Computed values

crystal; symmetry; case; functional; volume [Å³/atom]
PtCd2O4; Cmmm, #65; -; r²SCAN; 14.2
Al9NiRu2Ti4; P4mm, #99; +1% uniaxial deformation along [001]; HSE06; 14.8
AlGa2P3; Cm, #8; -; PBEsol+D3; 20.3
PdZrSi; Pnma, #62; (001) biaxial strain, ε = +1.5%; r2SCAN+D3(BJ); 16.5